Calculated properties

According to DD-r2SCANH, Br_I (site 1 of 2) in Co1 I3 (C2/m, monoclinic) (site fraction 1/24) has a calculated widest gap near the Fermi level of 1.619 eV and a calculated gap between filled and empty levels of 1.619 eV.
At the PET-MAD-S 1.6+D3(BJ) (machine-learned potential) level, Cs2 I6 Th1 (P-3m1, trigonal) shows a formation energy of -1.92 eV per atom.
According to HSE06, H_i^{0} in ordered In0.5Ga0.5F3 (P-31c, trigonal) (supercell of 48 atoms) has a calculated widest gap near the Fermi level of 6.513 eV and a calculated gap between filled and empty levels of 0.000 eV.
According to PBEsol, the (110) Cu1 Ga1 Ir1 V1 surface (F-43m, cubic) (14.7 Å thin film) has a calculated band gap of 0.00 eV.
At the HSE06 level, a (110)-oriented slab of Ru2 Si1 Ti1 (approx. thickness 15 Å, Pb instead of the outermost Si) shows a density of states within about 0.2 eV of the Fermi level of 0.248 states/eV per atom.
According to HSE06, a neutral As vacancy (site 4 of 5) in In8P3As5 (P3m1) (48-atom cell) has a calculated gap between filled and empty levels of 0.000 eV and a largest spin moment on one atom of 0.091 μB.
At the HSE06 level, the (010) In1 Zn1 Zr4 surface (C2/m, monoclinic) (7.8 Å thin film) (remark: doubtful: it includes the strain energy of another functional's geometry) shows a surface energy of 1.62 J/m².
According to LDA, In substituting for Sn in Cd2HfSnO6 (R3) (1 in 4) (remark: doubtful: it includes the strain energy of another functional's geometry) has a substitution energy of 2.18 eV.
At the PBEsol level, Rh4NiIn5 (P4/mmm) shows a bulk modulus of 166 GPa.
At the PBEsol level, Cd4HgS3Te2 (Cm) (remark: doubtful: the gap is so narrow that the bands may be crossed or inverted) shows a calculated band gap of 0.11 eV.
At the PBEsol level, Al1 Cu6 Mg1 (Amm2, orthorhombic) shows a volume of 12.4 Å³ per atom.
At the PBEsol level, the (10-10) Ag1 Cu4 Ni1 surface (P-3m1, trigonal) (6.7 Å thin film) shows a net magnetic moment of 0.06 μB per atom.
According to PBEsol, a (110) film of Zr8Sn (about 14 Å thick ({100} on the underlying cubic axes)) has a lattice constant a of 4.268 Å, a lattice constant b of 13.62 Å, a mean distance to the nearest neighbour of 3.049 Å and a height between the outermost atoms of 11.15 Å.
According to r2SCAN, V_Ti^{0} (site 2 of 2) in Ge1 Pt3 Si2 Ti3 (Imm2, orthorhombic) (relative to the pure elements, supercell of 36 atoms) has a formation energy of 4.66 eV.
According to HSE06, In1 P1 S1 (P21/m, monoclinic) has a density of states within about 0.4 eV of the Fermi level of 0.078 states/eV per atom.
According to PBEsol, Bi_Hg in ordered Cd0.25Hg0.25Zn0.5Te (Cm, monoclinic) (site fraction 1/4) has a calculated widest gap near the Fermi level of 0.588 eV and a calculated gap between filled and empty levels of 0.000 eV.
At the optB86b-vdW level, a sheet of Hf2ZrS3Se3 (P31m) (1 layer) shows a calculated band gap of 0.78 eV.
According to HSE06, the (101) TlSe-type KInS2 surface (I4/mcm, tetragonal) (12.6 Å thin film) has an electron affinity of 2.07 eV.
At the HSE06 level, Au4 In1 Sb1 (P2/c, monoclinic) shows a density of states within about 0.4 eV of the Fermi level of 0.287 states/eV per atom.
At the HSE06 level, the (110) surface of Sr3YZn4 (P4/mmm) (5.3 Å film) (remark: doubtful) shows a density of states within about 0.2 eV of the Fermi level of 0.631 states/eV per atom.
According to BLYP, the (11-20) Al1 Pd1 Sr2 surface (R3m, rhombohedral) (17.4 Å thin film) has a density of states within about 0.2 eV of the Fermi level of 0.774 states/eV per atom.
According to HSE06, the (010) surface of Li2TaO3 (C2/m) (13.2 Å film) has an ionization potential of 4.01 eV.
At the HISS level, Nb_Hf in Al1 Ge4 Hf2 (P-4m2, tetragonal) (site fraction 1/8) shows a density of states within about 0.4 eV of the Fermi level of 0.206 states/eV per atom.
At the rev-vdW-DF2 level, the (11-20) In1 S6 Ti3 surface (R-3, rhombohedral) (8.7 Å thin film) shows a work function of 5.12 eV.
According to PET-OMAD-S (machine-learned potential), Nb7 Ti1 (I4/mmm, tetragonal) has a shear modulus (Hill average) of 18.50 GPa, a Young's modulus (Hill average) of 53.15 GPa, an elastic constant C11 of 163.9 GPa, an elastic constant C12 of 137.0 GPa, an elastic constant C13 of 118.6 GPa and an elastic constant C33 of 182.2 GPa.
At the r2SCAN level, Au9 Ti1 (C2/m, monoclinic) shows a formation energy of -0.14 eV per atom.
At the r2SCAN level, the (110) gallium orthotantalate surface (I41md, tetragonal) (11.6 Å thin film) shows an electron affinity of 5.08 eV.
At the DSH level, Al1 As7 Ga6 (C2, monoclinic) shows a calculated widest gap near the Fermi level of 1.839 eV and a calculated gap between filled and empty levels of 1.839 eV.
According to PET-MAD-S 1.6 (machine-learned potential), Fr6H2Br3F (Cm) has a bulk modulus of 10 GPa.
At the HSE06 level, a (100) film of Ag4Al3 (about 11 Å thick ({211} on the underlying cubic axes), with Li for the outermost Ag) shows a density of states within about 0.2 eV of the Fermi level of 0.287 states/eV per atom.
At the PET-MAD-S 1.6 (machine-learned potential) level, Pd2 Pt4 Si1 Y2 (C2/m, monoclinic) shows a volume of 17.7 Å³ per atom.
At the rVV10 level, V_Ga^{0} (site 3 of 8) in ordered GaTe0.125Se0.75S0.125 (P3m1, trigonal) (relative to the pure elements, supercell of 48 atoms) shows a formation energy of 1.24 eV.